DFT results

CoFeHf(011) surface in Imma by r²SCAN => surface energy per unit area 2.54 J m-2
Al2GaZr in P4/mmm by RPA on RPBE's orbitals, for r²SCAN's lowest face => surface energy γ (RPA) 1.07 J m-2
MgTe in Pnnm by r²SCAN => crystal density 3.63 g/cm3, E_coh per atom 3.02 eV per atom [expt.: MgTe (phase not stated): cohesive energy = 2.86 eV per atom (heats of formation); MgTe (wurtzite, P63mc): density = 3.86 g/cm³ (calculated density)]
PdBa2Ge(001) surface in P2_1/m by PBEsol => work function φ 1.84 eV
Al2MgSiN4 in Pc by HSE06 => total magnetic moment per atom 0.00 Bohr magnetons per atom
Ta24Li5Se49 in P3m1 by r²SCAN+rVV10 => crystal density 7.87 g/cm3, decomposition energy (negative if stable) 46 meV per atom, E_coh per atom 5.33 eV per atom, density of states at the Fermi energy 0.41 per eV per atom
BaZnH4 in Pnma by r²SCAN => computed energy gap 3.41 eV
Th4Si3Bi in R-3m, (01-15) surface by r²SCAN+rVV10 => surface energy per unit area 1.34 J m-2